[DFT (LDA)] Al3AsSb2 (P63mc): average volume per atom = 26.3 Å³/atom